DFT results

When Pr2Cu2O5 (Pbam) is calculated with r²SCAN+U, the formation energy is -2.38 eV/atom.
We ran r2SCAN on Al2CN (Pmc21) (treated as non-magnetic) and found that its formation energy is -0.49 eV/atom.
We ran r²SCANh on CoBO3 (R-3c) and found that its formation energy is -1.95 eV/atom.
We ran r2SCAN on CsNaCaI3Br (Pnma) and found that its formation energy is -1.82 eV/atom.
In experiments on V5Si3 (I4/mcm), the formation enthalpy is -403.2 kJ/mol (298 K). We ran r2SCAN on V5Si3 (pentavanadium trisilicide) (I4/mcm) and found that its formation energy is -0.62 eV/atom.
We ran r2SCAN on Zn16Zr15TiN32 (P1) and found that its formation energy is -1.06 eV/atom.
We ran r2SCAN on AgGaSi2As4 (I-4) and found that its formation energy is -0.14 eV/atom.
When HgCdZn (I4mm) is calculated with r2SCAN, the formation energy is 0.08 eV/atom.
We ran r²SCANh on Ca2Pb2ZrTi3O12 (P1) and found that its formation energy is -3.01 eV/atom.
We ran HSE06+D3 on Pd3P4S2 (Pbca) and found that its formation energy is -0.56 eV/atom.
We ran r2SCAN on Mg3TeO6 (magnesium orthotellurate) (R3) and found that its formation energy is -2.36 eV/atom.
When Al2Y2C3 (R-3m) is calculated with r2SCAN, the formation energy is -0.48 eV/atom.